Simulation summary

orthorhombic Sr₂Ru₂NiIrAs₄ (space group C222), under biaxial strain of -1.2% in the (010) plane by HISS -> calculated bandgap energy 0.00 eV
cubic ScRhNiIn (space group F4̄3m) by vdW-DF-cx -> formation energy per atom -0.61 eV atom⁻¹